Simulation summary

Compound, Symmetry, Functional, Volume per atom [Å3/atom]
triclinic NaMo2O4, P-1, r2SCAN+rVV10, 12
cubic Na3AuO, Pm-3m, r2SCAN+rVV10, 18